First-principles data

At the PBEsol level, a (110)-oriented surface of Cd2 O1 Se1 (Cmc21) (d_slab = 7.2 Å) (remark: doubtful: the cells may differ in a second way, such as a distortion that only some of them made, so their differences needn't come from the stated change) shows an E_surf of 0.3 J m⁻².
At the PBEsol level, ordered Ga0.8Al0.2P0.6As0.4 (R3m) (remark: without LO-TO splitting) shows a highest optical phonon frequency at Γ of 422 cm⁻¹.
At the r2SCAN level, Co1 La1 Sb2 (P4/nmm) shows a cell parameter a of 4.430 Å and a lattice constant c of 10.08 Å.
At the PET-OMat-S (machine-learned potential) level, ordered In0.2Al0.8As0.2Sb0.2P0.6 (Cm) shows a bulk modulus B0 of 66 GPa.
According to HISS, a film, in (100) orientation, of Ba2 F6 Mg1 (film thickness ~8 Å, plane indexed on the ordered lattice) has an electron affinity of 1.0 eV.
According to MACE-MPA-0 (machine-learned potential), B1 Co2 Ge1 Y1 (I4mm) (remark: without LO-TO splitting) has a highest optical phonon frequency at Γ of 447 cm⁻¹.
At the LDA level, neutral antisite tantalum on the cobalt sublattice in Co1 P1 Ta4 (I422) (24 atoms/cell) shows a DOS within ~0.4 eV of EF of 0.719 states/eV per atom.
At the v2-sregTM level, Ni3Cu2Ga (P-3m1) shows a DOS within ~0.2 eV of EF of 0.486 states/eV per atom.